Compound; Case; Method; Remark; Result
glassy Y2O3; one N2 molecule, at one cell's bottleneck, in a ring of 4 Y and 4 O atoms, centred 1.33 Å from the nearest atom of the undisturbed glass, closest contact N to O 2.00 Å; r²SCAN+rVV10; "not checked against measurements; a learned potential made the glass; bonds of the glass change; the gas is partly an ion, which semilocal DFT favours; a lower path may be missing; counted from a lower form of the glass"; overall diffusion barrier along the optimal minimum-energy path (MEP) through the glass, referenced to the lowest-energy site 3.32 eV
glassy As2Se3; one NH3 molecule, bottleneck of one cell, d(center–nearest atom) = 2.09 Å in the unperturbed host, guest–host d_min = 2.48 Å for N···As; r²SCAN on r²SCAN+rVV10 geometries; "not checked against measurements; a learned potential made the glass; a lower path may be missing; counted from a lower form of the glass"; overall diffusion barrier along the optimal minimum-energy path (MEP) through the glass, referenced to the lowest-energy site 0.73 eV
amorphous InGaZnO4; one Kr atom; r²SCAN+rVV10; "not checked against measurements; a learned potential made the glass; in some cells a lower path may be missing, or the gas only turns or shifts at the saddle, or one of the path's saddles is unconfirmed, so the barrier may be too low, or the energy may include a settling of the glass"; "overall diffusion barrier along the optimal minimum-energy path (MEP) through the glass, referenced to the lowest-energy site (5-cell median) 2.83 eV; median ZPE-corrected diffusion barrier over 5 cells, from the most stable site to the highest point of the easiest path through the amorphous network 2.83 eV"
glassy GeSe2; one N2 molecule, bottleneck of one cell, d(center–nearest atom) = 2.4 Å in the unperturbed host, guest–host d_min = 2.90 Å for N···Se; PBE0-D3(BJ) on r²SCAN+rVV10 geometries; "not checked against measurements; a learned potential made the glass; counted from a lower form of the glass; the top is approximate, as no saddle converged"; overall diffusion barrier along the optimal minimum-energy path (MEP) through the glass, referenced to the lowest-energy site 1.08 eV